- In on As's site near the interface of HfO2 on In-terminated InAs(001), 1.1 Å into the InAs from interface 2, the lower cation-terminated (001) face of InAs against HfO2, at a site bonded to 4 In: HSE06 (remark: one site in one model; one charge is only metastable; includes a wider rearrangement of the stack; not converged with the cell's size; this method missed its lab check) energy of the +4/+3 transition level relative to the valence-band edge of InAs 0.83 eV, depth of the (+4/+3) level below the InAs conduction band minimum -0.58 eV, (+4/+3) charge transition level above the a-HfO2 VBM 2.97 eV, (+4/+3) charge transition level below the CBM of amorphous HfO2 2.58 eV, energy of the +4/+2 transition level relative to the valence-band edge of InAs 0.36 eV, depth of the (+4/+2) level below the InAs conduction band minimum -0.12 eV